Simulation summary

Task: estimate the r2SCAN+rVV10 result for ZrIn3Y3Se8 (space group No. 166).
Answer: field gradient Vzz (Zr) -1.05 ×10²¹ V/m², field gradient's asymmetry (Zr) 0.00, quadrupole coupling size (Zr) 4.45 MHz and highest NQR line (Zr) 1.33 MHz

Q: What does r2SCAN give for tuite (tricalcium orthophosphate)?
A: The field gradient Vzz (P) is -0.88 ×10²¹ V/m² and the field gradient's asymmetry (P) is 0.00.

Task: estimate the r2SCAN result for SnIr4La2Sb3 (space group No. 115).
Answer: field gradient Vzz (La) 4.50 ×10²¹ V/m², field gradient's asymmetry (La) 0.54, quadrupole coupling size (La) 22.4 MHz, highest NQR line (La) 4.65 MHz, field gradient Vzz (Sn) -11.4 ×10²¹ V/m² and field gradient's asymmetry (Sn) 0.00

Q: What does r2SCAN give for In3Pd2Sc (space group No. 26)?
A: The field gradient Vzz (Sc) is 3.98 ×10²¹ V/m², the field gradient's asymmetry (Sc) is 0.18, the quadrupole coupling size (Sc) is 21.2 MHz and the highest NQR line (Sc) is 4.52 MHz.

Task: estimate the r2SCAN result for La2RhCuAs2O2 (space group P-4m2).
Answer: field gradient Vzz (Cu) 1.95 ×10²¹ V/m², field gradient's asymmetry (Cu) 0.00, quadrupole coupling size (Cu) 10.4 MHz, highest NQR line (Cu) 5.18 MHz, field gradient Vzz (As) -1.92 ×10²¹ V/m² and field gradient's asymmetry (As) 0.07

Task: estimate the r2SCAN+rVV10 result for YLa2Cs3Se6 (space group No. 12).
Answer: field gradient Vzz (La) 5.01 ×10²¹ V/m², field gradient's asymmetry (La) 0.03, quadrupole coupling size (La) 24.9 MHz, highest NQR line (La) 5.34 MHz, field gradient Vzz (Y) 1.22 ×10²¹ V/m² and field gradient's asymmetry (Y) 0.16

Q: What does r2SCAN give for Tm5Si3C (space group P63/mcm)?
A: The field gradient Vzz (Si) is 3.90 ×10²¹ V/m², the field gradient's asymmetry (Si) is 0.25, the field gradient Vzz (C) is -1.20 ×10²¹ V/m² and the field gradient's asymmetry (C) is 0.00.

Task: estimate the r2SCAN result for Ru2Nb5Ta (space group No. 139).
Answer: field gradient Vzz (Ta) -14.7 ×10²¹ V/m², field gradient's asymmetry (Ta) 0.00, quadrupole coupling size (Ta) 1128 MHz, highest NQR line (Ta) 242 MHz, field gradient Vzz (Ru) 8.29 ×10²¹ V/m² and field gradient's asymmetry (Ru) 0.12

Task: estimate the r2SCAN result for Cu2RhSr (space group No. 166).
Answer: field gradient Vzz (Sr) -8.26 ×10²¹ V/m², field gradient's asymmetry (Sr) 0.00, quadrupole coupling size (Sr) 60.9 MHz, highest NQR line (Sr) 10.2 MHz, field gradient Vzz (Rh) 0.88 ×10²¹ V/m² and field gradient's asymmetry (Rh) 0.00

Task: estimate the r2SCAN+rVV10 result for Au2SrTe2 (space group No. 141).
Answer: field gradient Vzz (Sr) 2.93 ×10²¹ V/m², field gradient's asymmetry (Sr) 0.00, quadrupole coupling size (Sr) 21.6 MHz, highest NQR line (Sr) 3.60 MHz, field gradient Vzz (Te) -28.1 ×10²¹ V/m² and field gradient's asymmetry (Te) 0.16

Q: What does r2SCAN give for RuFeLa2Si2 (space group No. 115)?
A: The field gradient Vzz (La) is 1.63 ×10²¹ V/m², the field gradient's asymmetry (La) is 0.66, the quadrupole coupling size (La) is 8.10 MHz, the highest NQR line (La) is 1.66 MHz, the field gradient Vzz (Fe) is -0.44 ×10²¹ V/m² and the field gradient's asymmetry (Fe) is 0.00.

Q: What does r2SCAN+U give for Na2VO(P2O7) (space group P21/c)?
A: The field gradient Vzz (V) is 0.73 ×10²¹ V/m², the field gradient's asymmetry (V) is 0.40, the quadrupole coupling size (V) is 0.919 MHz and the highest NQR line (V) is 0.194 MHz.